RbNaSc2S4 [No. 187] was studied in GGA-PBEsol, where its lowest Γ-point phonon frequency excluding acoustic modes (imaginary reported as negative) equals 54.84 1/cm, its mean electronic dielectric constant ε∞ equals 6.069, its mean long-wavelength refractive index equals 2.463 and its linear birefringence (e-ray index minus o-ray index) equals -0.381. Within r2SCAN+rVV10, Sr2AlO3H [I4mm] (-3% biaxial strain in the (110) plane) is found to have a ΔE vs. the undeformed cell of 20.24 meV/atom and a direction-averaged in-plane stress σip (positive for tension) of -8.999 GPa.